First-principles data

Q: What does PBEsol+DMFT at 600 K with a fixed double counting, paramagnetic give for Ti₄TaMn₂Si (#140) (double counting: fixed, kelvin: 600)?
A: The energy gap from paramagnetic DMFT is 0.0 eV, the m*/m_band (DMFT) is 1.6, the Sommerfeld parameter γ per f.u. in dynamical mean-field theory (DMFT) is 36.2 mJ/(mol K²), the maximum single-axis long-lived local moment of the paramagnetic phase from DMFT is 1.1 μ_B and the largest instantaneous local magnetic moment along one axis from DMFT is 2.41 μ_B.

Q: What does PBEsol+DMFT at 600 K, paramagnetic give for tetragonal spinel CuRh₂O₄ (double counting: following, kelvin: 600)?
A: The energy gap from paramagnetic DMFT is 0.0 eV, the m*/m_band (DMFT) is 1.0, the Sommerfeld parameter γ per f.u. in dynamical mean-field theory (DMFT) is 20.6 mJ/(mol K²), the maximum single-axis long-lived local moment of the paramagnetic phase from DMFT is 0.0 μ_B and the largest instantaneous local magnetic moment along one axis from DMFT is 1.06 μ_B.